Formula; Space group; Case; Functional; Remark; Result
dissociative electron attachment to gas-phase SiHFCl yielding F⁻ and SiHCl; -; -; PBE0-D3(BJ)//ωB97X-D3(BJ); not checked against measurements; 0 K thermochemical limit for the reaction 1.92 eV
Ca-doped, O-deficient Pca2_1 ZrO₂ with Ca on 3.12% of cation sites and O vacancies on 1.56% (charge-compensating) plus 1.56% (uncompensated) of the O sites; -; σ = 0, one Zr₃₁CaO₆₂ SQS supercell, coherent polarization reversal with polar/spacer layer exchange; DFT-PBEsol; "the same calculation in r2SCAN+rVV10 missed its lab check; real films switch at far lower fields"; "intrinsic coercive field from the maximum slope of the switching path, forward 8.1 MV/cm; backward-switching intrinsic Ec, from the steepest gradient of the energy–polarization path 4.6 MV/cm"
gas-phase abstraction Ru(EtCp)(dmpd) + H → Ru(cyclo[C(CHCH3)CHCHCHCH])(dmpd) + H2; -; dmpd: 2,4-dimethylpentadienyl; PBE0-D3(BJ)//ωB97X-D3(BJ); the same calculation in ωB97M-V missed its lab check on activation energies; activation enthalpy at 298 K relative to the separated reactants on the doublet surface 8.0 kJ mol⁻¹
polar o-HfO₂ with 6.25% of the cations replaced by Al, placed by filling adjacent cation planes normal to its b axis in turn, and 1.56% of the O sites vacant for compensation; -; unstressed Hf₃₀Al₂O₆₃ supercell, single-domain, long axis labelled 1, positive 3 along the polarization relative to the fluorite parent phase; DFT (LDA); not checked against measurements; "elastic stiffness constant C11 364 GPa; elastic stiffness constant C22 401 GPa; elastic stiffness constant C33 400 GPa; elastic stiffness constant C23 133 GPa; elastic stiffness constant C13 112 GPa; elastic stiffness constant C12 146 GPa"
hydroxylated monoclinic ZrO2(-111), with 4.5 bridging OH per nm²; -; "tetrakis(dimethylamido)hafnium adsorbed on a full inhibitor layer of trimethoxy(propyl)silane (bound by Si(nPr)(OMe)3 + H* → SiC5H13O2* + CH4O; 2.3 per nm²), less one molecule per cell,, 1.33 nm² cell"; transition-state theory on rev-vdW-DF2//r2SCAN+rVV10; "not checked against measurements; with estimated vibrations"; "Arrhenius Ea for molecular desorption at 250 °C 1.54 eV; log10 of the rate coefficient for molecular desorption in s⁻¹ at 150 °C 6.8; log10 of the rate coefficient for molecular desorption in s⁻¹ at 250 °C 10.3; log10 of the rate coefficient for molecular desorption in s⁻¹ at 350 °C 12.7"
As_Nb in the outermost atomic layer of Nb(110); -; -; RPBE on rescaled rev-vdW-DF2 geometries; the same calculation in rev-vdW-DF2 missed its lab check on pure metals; "reaction energy of As-for-Nb substitution by AsH₃ gas, with 3/2 H₂(g) and solid Nb as by-products -2.21 eV; segregation energy E_seg with respect to the same type of site at a depth of 4.6 Å (negative if this site is favoured) -0.90 eV"
wurtzite gallium mononitride; -; As_N–Hᵢ complex, M_tot = 1 μ_B at q = 0, M_tot = 0 μ_B at q = -1, metastable state at q = 0; DFT-HSE06; "one charge is never the lowest (negative U); other motions may carry the capture; such barriers missed their lab check, and real ones can be far lower"; Marcus activation energy for hole capture by the defect in charge state -1 0.35 eV
HfO₂ (Pca2₁); -; biaxially strained (+2%) (111) film, monodomain state, direction 1 the long axis and direction 3 the polar axis, with P measured from fluorite; DFT-r2SCAN; not checked against measurements; "elastic stiffness constant C11 287 GPa; elastic stiffness constant C22 394 GPa; elastic stiffness constant C33 392 GPa; elastic stiffness constant C23 116 GPa; elastic stiffness constant C13 69 GPa; elastic stiffness constant C12 100 GPa"
CHNH* on Cu(111); -; -; r2SCAN+rVV10//rev-vdW-DF2; the same calculation in rev-vdW-DF2 missed its lab check; ΔE_form with CH₄, NH₃ and H₂ gases as the energy reference 2.35 eV
reaction Cu(acac)2* → Cu(acac)* + acac* on Al-terminated θ-CuAl2(001) precovered with 1.6 CH3CH(CH2)CH3 per nm²; -; 1.83 nm² cell, acac: acetylacetonate; harmonic transition-state theory on RPBE//rev-vdW-DF2; "the surface itself rearranges; counts from the reactant's rearranged layer; no saddle, as the path falls straight to the products; may be too fast, as any rise to the separated fragments isn't counted"; log10 of the reactive sticking probability at 300 °C, assuming no blocking by the layer 0.0
bare NiAl(110); -; "surface Ni atom (bonded to 6 Al and 4 Ni, and to O of the adsorbate; 0.2 Å below the adsorbate-free surface's top heavy atom) beside reacted N2O (split into N2 (on Ni) and O (on Al and Ni)), coverage 1.08 per nm²"; RPBE ΔSCF on r2SCAN+rVV10 geometries; "its lab check passed, but had no case like this; other products may be lower"; "nickel 2p3/2 electron binding energy below the Fermi level after calibration against a single experimental peak 852.46 eV; Ni 2p3/2 binding energy shift relative to the substrate peak -0.41 eV"
aqueous cleavage of the Si-O bond of Si(OH)3-OH by NH2OH (by its O); -; 3 additional explicit water molecules, 1 M etchant, associative mechanism; PBE0-D3(BJ)/SMD//B3LYP-D4; "this method missed its lab check; the change with temperature is unreliable"; log10 of the Eyring rate constant per bond (s⁻¹) at 80 °C and 1 M etchant 0.5
second intermediate in Zr–O bond cleavage of Zr(OH)₃-OZr(OH)₃ (ZrO₂ cluster model) by H₂SO₄ in water; -; "3 further explicit waters, etchant at 1 mol/L, its parts already together, a path on which the metal first binds the new group; at this point: with the bond whole and a new group other than water on the metal"; B3LYP-D4/C-PCM; -; length of the Zr–O bond to the leaving group 2.517 Å
W(NtBu)2(NMe2)2 adsorbed on amorphous Si3N4 with 4.3 NH2 and 4.3 NH per nm²; -; undissociated, 0.43 molecules/nm²; r2SCAN+rVV10; "partly dissociated, with a bond stretched by over 18%; one small patch, and a learned potential made the glass; the surface is metastable, as it has a lower form; a bond of the surface opens"; "Bader net charge on the adsorbed molecule or its fragments -0.09 e; vacuum energy level shift on adsorption -0.30 eV"
Ni2Al3; P-3m1; Co on Ni's site; RPBE; not checked against measurements; "defect formation energy relative to the lowest-energy Co site at the Ni-rich limit where a native defect becomes spontaneous 0.12 eV; defect formation energy relative to the lowest-energy Co site at the Al-rich limit where a native defect becomes spontaneous 0.00 eV; formation energy relative to the most stable Co site, at the midpoint of the chemical potential range 0.00 eV"
4H-carborundum; -; N_C–O_C complex, 4H polytype, charge +1, on the C site with 4 Si at 1.89 Å, atom: O with 3 Si at 1.79 to 1.83 Å, part of the defect; DFT-r2SCAN; -; QTAIM atomic charge of O in the ground state -1.71 e